formula, space group, system, method, remark, result, expt.
SnSSe, No. 12, "free-standing 2D crystal, N = 3 layers", PBE+D3(BJ), -, cleavage energy 0.35 J/m², -
PtSeTe(112̄0) surface, No. 156, 9.8-Å-thick slab, WC, -, workfunction 5.02 eV, -
TiSn2Si3O12, P2, -, HSEsol, -, calculated bandgap 5.14 eV, -
HfTiN2, C2, "Bi substituting for Hf (site 3 of 3), 11.1% Bi", PBEsol, -, a-axis lattice constant 5.401 Å; cell parameter along the b axis 9.336 Å; unit-cell parameter c 5.409 Å; average bond length at the dopant site (6 nearest neighbors) 2.327 Å; volume change per atom 2.478 %, -
K₄IBr₂Cl, No. 139, -, r2SCAN, -, directional harmonic mean hole mass ⟨1/m_h*⟩⁻¹ 0.911 m0; G_H 9.39 GPa; isotropic Young's modulus in the Voigt–Reuss–Hill (VRH) scheme 23.99 GPa; largest normal-mode wavenumber at the simulation cell's Brillouin-zone center 139.1 1/cm; isotropic Poisson ratio (VRH) 0.277; longitudinal wave speed c_L in a polycrystal 3.163 km/s, -
Pt3PO4F3, R3, "N substituting for O (4-fold site), 25% N", RPBE, -, net μ_spin per cell 1 μ_B; maximum local spin moment 0.248 μ_B, -
Ta₂O₅(010) surface, No. 65, 6.5-Å-thick slab, LAK, doubtful: it includes the strain energy of another functional's geometry, surface energy γ 0.78 J/m², -
GeSiN2O, Cm, "(010) surface, 9.0 Å film", PBE+D3(BJ), doubtful: it includes the strain energy of another functional's geometry, surface energy γ 2.03 J/m², -
LaYO₃(010) surface, No. 11, 7.6-Å-thick slab, LDA, -, valence band maximum below the vacuum level 4.58 eV, -
Al2CO, P-6m2, "(11-20) surface, 8.6 Å film", MACE-MPA-0+D3(BJ) (machine-learned potential), -, surface energy γ 1.63 J/m², -
A15 Nb₃Pb, -, "neutral Nb antisite on the Pb site, 32 atoms/cell", PBE, -, average outward displacement of the defect's nearest neighbors -0.054 Å; maximum host-atom displacement Δr_max 0.055 Å, -
MgAl2, P-3m1, "(10-11) surface, 10.1 Å film", PET-MAD-S 1.6 (machine-learned potential), -, surface energy γ 0.77 J/m², -
fluorite-type CoSi₂(111) surface, -, 6.1-Å-thick slab, PBE, doubtful: it includes the strain energy of another functional's geometry, surface energy γ 1.50 J/m², -
B2 RuTi, Pm-3m, "(110) surface, 10.9 Å film", SevenNet-0 (machine-learned potential), -, surface energy γ 1.66 J/m², -
Si-II(001) surface, -, 4.6-Å-thick slab, PBEsol, -, workfunction 3.84 eV, "Si (Fd-3m): work function 4.8 eV (single crystal, (001) face, clean 2x1 reconstructed surface, doping below 1e18 cm-3, photoemission yield spectroscopy)"
GeBiSbSe₄, -, "neutral Se antisite on the Sb site in a sheet, 28 atoms/cell", rev-vdW-DF2, doubtful, workfunction 5.41 eV, -
ThCo₂, No. 191, -, PBEsol, -, DOS near E_F (about ±0.4 eV) 1.347 states/eV per atom, -
Ca₂MgCdF₈, No. 25, -, PET-MAD-S 1.6+D3(BJ) (machine-learned potential), doubtful: the cell and its end members may not have kept one structure, energy relative to the composition-weighted average of CaCdF₄ and CaMgF₄ in their Pmmn forms 5.655 meV per atom, -
CdZnSeTe, No. 160, -, Stillinger-Weber (force field), -, mean atomic volume 28.1 A^3/atom, -
Sn₂Ge₃, No. 12, -, MACE-MPA-0 (machine-learned potential), -, mean atomic volume 27.8 A^3/atom, -
HgZn3Te2Se2, Cm, -, Stillinger-Weber (force field), -, bulk modulus B_0 66 GPa, -
GaAlO₃, -, free-standing 2D crystal, HSE06, doubtful, valence band maximum below the vacuum level 9.71 eV, -
Au₇Cu, No. 12, "neutral missing Au atom (site 3 of 4), 24-atom cell, Au-rich growth conditions", SevenNet-0 (machine-learned potential), -, defect formation energy 0.43 eV, -
MoSeTe, P63mc, "sheet, 1 layer", PBE0, doubtful, valence band maximum below the vacuum level 5.46 eV, -